{"compound": "ordered Ga0.875Al0.125Sb", "space_group": "No. 216", "method": "DFT (r2SCAN)", "lattice thermal conductivity in its best direction at 300 K by the Boltzmann equation in r2SCAN [W/(m K)]": 35.86, "rise in the lattice thermal conductivity in r2SCAN at 300 K with one isotope of each element [%]": 2.6}
{"compound": "Ga2GeS", "space_group": "I-42d", "method": "r²SCAN+rVV10", "lattice thermal conductivity in its best direction at 300 K by the Boltzmann equation in r2SCAN [W/(m K)]": 10.92}